Within DFT-PBEsol, ZrSnGe4Si2O16 (Cm) (-2.4% uniaxial strain along [001], other dimensions held) is found to have an electron band mass of 0.33 mₑ.
Within MACE-MPA-0 (machine-learned potential), SnSe2 (Pa-3) (remark: doubtful: it includes the strain energy of another functional's geometry) is found to have a formation energy per atom of -0.13 eV per atom. Experimentally, SnSe2 (P-3m1) has a formation enthalpy of -125 kJ/mol (298 K).
GeScSb$_{3}$S$_{7}$ (P3m1, #156) (uniaxial strain ε = -3% along [0001]) was studied in DFT-PBEsol (remark: doubtful: it includes the strain energy of another functional's geometry), where its strain energy equals -1.229 meV/atom.
Within rigid-ion Morse (force field), ZrO2 (P42/nmc) (+3% uniaxial strain along [001]) (remark: doubtful: this method may have relaxed the cell to another structure than the given one) is found to have a lowest optical phonon frequency at Γ (imaginary shown as negative) of 404.4 cm⁻¹.
MgCd$_{2}$STe$_{2}$ (Imm2, #44) (+2% equibiaxial strain in (100)) was studied in DFT-PBE, where its computed band gap equals 0.65 eV.
Within DFT (LDA), In$_{2}$AsSb (P$\bar{4}$m2, #115) (remark: doubtful: it includes the strain energy of another functional's geometry) is found to have a formation energy per atom of -0.09 eV per atom.
Fe$_{3}$Co$_{3}$Ni$_{4}$ (P4mm, #99) (uniaxial strain ε = +1% along [001]) was studied in DFT-PBE, where its a equals 2.487 angstrom, its unit-cell parameter c equals 18.07 angstrom, its volumetric mass density equals 8.604 g/cm^3, its mean nearest-neighbour (NN) spacing equals 2.481 angstrom, its shortest Fe nearest-neighbour distance equals 2.487 angstrom and its maximum distance from Fe to its first-shell neighbors equals 2.554 angstrom.
Within DFT-r2SCAN, Ga$_{5}$B$_{2}$N$_{7}$ (R3m, #160) is found to have a hole conductivity effective mass (directional harmonic mean) of 0.497 mₑ.
An isolated sheet of HfZrP$_{2}$I$_{2}$ was studied in DFT-r2SCAN (remark: doubtful), where its valence band maximum below the vacuum level equals 4.67 eV.
Within MACE-MPA-0 (machine-learned potential), Hf$_{3}$P$_{2}$S$_{3}$ (P$\bar{6}$2m, #189) (-0.5% equibiaxial strain in (0001)) is found to have a volume of 18.8 Å3/atom.
Li$_{2}$S (lithium sulfide) (Pn$\bar{3}$m, #224) was studied in PBEsol+D3, where its computed band gap equals 2.77 eV.
Au$_{2}$ZnSnSe$_{4}$ (Aem2, #39) was studied in DFT (LDA) (remark: doubtful: it includes the strain energy of another functional's geometry), where its formation energy per atom equals -0.03 eV per atom.
rock-salt lithium chloride (Fm$\bar{3}$m, #225) (-1% equibiaxial strain in (110)) was studied in PET-OMAD-S (machine-learned potential), where its lowest optical phonon frequency at Γ (imaginary shown as negative) equals 199.9 cm⁻¹.
Within optB86b-vdW, ScNbSe$_{4}$ (P$\bar{6}$m2, #187) (-1.2% equibiaxial strain in (0001)) is found to have a near-Fermi-level density of states (DOS, window half-width ≈ 0.2 eV) of 0.987 states/eV per atom.
Within DFT (LDA), PtNi6CuAl8 (Pmmm) (-1.5% uniaxial strain along [001]) is found to have a near-Fermi-level density of states (DOS, window half-width ≈ 0.4 eV) of 0.340 states/eV per atom, a strain energy of 0.501 meV/atom and a uniaxial normal stress (compression negative) of -1.196 GPa.
Cu$_{2}$SeBr$_{2}$ (Pmmm, #47) (at 4 GPa) was studied in r2SCAN+rVV10, where its near-Fermi-level density of states (DOS, window half-width ≈ 0.2 eV) equals 0.758 states/eV per atom.
Within GW (G0W0@LDA), rutile tin dioxide is found to have a computed band gap of 2.71 eV. Measurements on it find a band gap of 3.7 eV (rutile).
Within WC, Mg4As2Se (P4/mmm) is found to have a computed band gap of 0.00 eV.
Within PET-OMat-S (machine-learned potential), GaAlP$_{2}$ (P3m1, #156) (P3m1 ordering, 38% unlike pairs) is found to have a formation energy per atom of -0.52 eV per atom.
Within PBE+D3(BJ), Sb$_{2}$Te$_{2}$S (R3m, #160) is found to have a formation energy per atom of -0.17 eV per atom.
Within r2SCAN+D3(BJ), In$_{4}$Al$_{2}$P$_{3}$As$_{3}$ (P3m1, #156) is found to have a computed band gap of 0.87 eV.
LiFeS2 (C2/m) was studied in PET-OMat-S (machine-learned potential) (remark: not the ground state), where its compression modulus equals 81 GPa.
Within rev-vdW-DF2, Ga2MnGeTe5 (P3m1) is found to have a near-Fermi-level density of states (DOS, window half-width ≈ 0.2 eV) of 0.477 states/eV per atom, an electron spin polarization in an energy window around E$_{F}$ of -5.41 % and a max. atomic spin moment m$_{s}$ of 3.499 Bohr magnetons.
YSc$_{4}$N$_{5}$ (C2/m, #12) was studied in DFT-r2SCAN, where its shortest N nearest-neighbour distance equals 2.202 angstrom and its maximum distance from N to its first-shell neighbors equals 2.361 angstrom.
fcc iron was studied in DFT-PBE (remark: not the ground state), where its near-Fermi-level density of states (DOS, window half-width ≈ 0.2 eV) equals 1.490 states/eV per atom, its ⟨v$_{F}$⟩ equals 3.716 10⁵ m/s, its electron spin polarization in an energy window around E$_{F}$ equals 18.84 %, its Voigt–Reuss–Hill shear modulus equals 137.8 GPa, its Young's modulus (Voigt–Reuss–Hill average) equals 337.7 GPa and its C11 equals 328.9 GPa. Experimentally, it has a Young's modulus of 120 GPa (austenite (fcc), 1185 K, dynamic technique) and a C11 of 154 GPa (fcc, 1428 K). Experimentally, Fe (α bcc, Im-3m) has a shear modulus of 82 GPa.
Ti$_{3}$B$_{2}$Si (P6$_{3}$/mmc, #194) (under biaxial strain of +1.6% in the (0001) plane, other dimensions fixed) was studied in DFT-r2SCAN, where its near-Fermi-level density of states (DOS, window half-width ≈ 0.4 eV) equals 0.552 states/eV per atom.
Sc$_{2}$In$_{2}$Al$_{3}$N$_{7}$ (Cm, #8) (-1.5% equibiaxial strain in (001)) was studied in DFT-PBEsol (remark: doubtful: the cells may differ in a second way, such as a distortion that only some of them made, so their differences needn't come from the stated change), where its electron band mass equals 0.29 mₑ.
Cu2InAlO4 (P-3m1) was studied in DFT-PBE (remark: without LO-TO splitting), where its ω$_{max}$(Γ) equals 719 cm⁻¹.
Within DFT-PBEsol, Hf$_{2}$ZrNbO$_{8}$ (Pmm2, #25) (+2% equibiaxial strain in (001)) (remark: doubtful) is found to have a strain energy of 15.27 meV/atom.
Cu$_{3}$FeSb$_{2}$ (P4mm, #99) was studied in DFT-PBE, where its formation energy per atom equals 0.12 eV per atom.
mawbyite (H$_{2}$PbFe$_{2}$As$_{2}$O$_{10}$) (non-spin-polarized) was studied in DFT-PBE, where its E − E$_{FM}$ (reference started ferromagnetic) equals 440.8 meV per Fe atom.
HfSiO$_{4}$ (hafnium silicate) (Cmmm, #65) (keeping the TiSiO$_{4}$ lattice) was studied in GW (G0W0@PBE), where its computed band gap equals 3.83 eV. In experiments on unstrained HfSiO4 (amorphous), the band gap is 6.0 eV.